Q: What does harmonic transition-state theory on r2SCAN+rVV10//rev-vdW-DF2 give for the reaction CH3CO* → CH3C* + O* on Ni/Si-terminated NiSi(111) (remark: the same calculation in rev-vdW-DF2 missed its lab check on barriers)?
A: The log10 of the forward rate coefficient in s⁻¹ at 200 °C is 6.9, the log10 of the forward rate coefficient in s⁻¹ at 300 °C is 8.0, the log10 of the forward rate coefficient in s⁻¹ at 400 °C is 8.7 and the log10 k_b (s⁻¹ per site, unit coverages) at 300 °C is -0.1.